Q: What does PBE give for K3Cl2Br (I4/mmm) (+3% [110] uniaxial strain)?
A: The lowest q = 0 optical phonon frequency ν_opt (minus sign if imaginary) is 40.22 cm-1.

Task: estimate the PBEsol result for MgTiO3 (C2/m) (+4.5% biaxial strain in the (001) plane, other dimensions held).
Answer: lowest q = 0 optical phonon frequency ν_opt (minus sign if imaginary) -110.4 cm-1

Task: estimate the MACE-MPA-0 (machine-learned potential) result for Mo7WN8 (P-6m2).
Answer: lowest q = 0 optical phonon frequency ν_opt (minus sign if imaginary) 57.88 cm-1

Q: What does PBEsol give for an ultrathin sheet of ZrS2 (+1.2% in-plane uniaxial strain perpendicular to the shortest lattice vector)?
A: The lowest q = 0 optical phonon frequency ν_opt (minus sign if imaginary) is 154.4 cm-1.